Calculated properties

We ran PBEsol on a single S adatom on Rh(100) (remark: not checked against measurements) and found that its atomic adsorption energy with respect to the isolated atom (negative means binding) is -6.672 eV.
We ran LC-ωPBE-D3(BJ)/SMD//B3LYP-D4 with no outer waters on the aqueous conversion of [Sn(C3H4N2)2(H2O)2]²⁺ (distorted seesaw, singlet, ligand bound by 2 ring N, protonated at ring N ×2) to [Sn(C3H4N2)2(H2O)]²⁺ (trigonal pyramidal, singlet, ligand bound by 2 ring N, protonated at ring N ×2) (balanced by liquid water; ligand, in any protonation state: imidazole) (remark: not checked against measurements) and found that its standard Gibbs energy change (ΔG°, 25 °C) is 2.7 kJ mol⁻¹.
We ran HSE06 on Mn_{Ga}–V_{N} in gallium nitride (GaN) (total spin moment of 4 μB in the +3 charge state and 3 μB in the +2 charge state) (remark: such energies were too low in their lab check) and found that its E_em for electron capture at q = +3 (vertical, if radiative) is 2.01 eV and its vertical hole photoionization energy of the defect in charge state +3 is 1.20 eV.
We ran PBEsol ΔSCF on r²SCAN+rVV10 geometries on a Cl atom (in C2H6ClSi; bonded to Si, and to Ti of the surface) of reacted SiMe2Cl2 (split into C2H6ClSi (on Si and Ti) and Cl (on Ti)) on bare C54-TiSi2(001) (coverage 0.64 per nm²) (remark: not checked against measurements; the thin slab distorts; the surface is metastable, as it has a lower form; other products may be lower) and found that its core-level Cl 2p3/2 binding-energy shift (relative to Cl bonded to Si in gaseous SiMe2Cl2, after adding the adsorbate-free surface's work function) is -1.96 eV.
We ran LAK on r²SCAN geometries on an O atom (neighbours Zn at 1.85 Å (which has 3 O), Ga at 1.96 Å (5 O), Zn at 1.98 Å (4 O), Zn at 2.10 Å (4 O); 3.27 Å from the defect) at an O vacancy (charge 0; the missing O was bonded to 4 Zn; nearest metals Zn at 1.6 Å, Zn at 1.8 Å, Zn at 1.9 Å, Zn at 2.6 Å and Ga at 3.5 Å) in amorphous In-Ga-Zn-O (In:Ga:Zn = 1:3:6) (remark: such values missed their lab check; a learned potential made the glass; the sign means little, as η is near 1) and found that its C_Q (e²qQ/h) of ¹⁷O is 1.33 MHz and its η (EFG) is 0.95.
When an ordered monolayer of the thiol C11H25NS (R-SH → RS* + ½ H2, R = 11-aminoundecyl) on bare Al(111) (3.63 molecules per nm², 1 per cell) is calculated with rev-vdW-DF2 (remark: this kind of calculation missed its lab check), the monolayer height, measured from the uncoated surface's highest atom to the molecules' highest atom with H omitted is 12.1 Å.
When Sn-substituted Pca2₁ HfO2, 6.25% of cation sites ((001) layer biaxially strained by +2%, one Hf30Sn2O64 quasirandom cell, no configurational averaging) is calculated with r²SCAN+rVV10, the d_polar, anion average, referenced to fluorite sites is 0.248 Å.
When O-vacancy defect in a-InGaZnO4 cooled at 270 K ps⁻¹ (mean across sites) is calculated with HISS (remark: a learned potential made the glass; not checked against measurements; some of its traps are shallow in r2SCAN, and may ionise in a larger cell), the charge-state transition level (0/2+) under the CBM is 0.17 eV and the CTL (+2/0) depth from the CBM, including any downhill hop at each charge is 0.16 eV.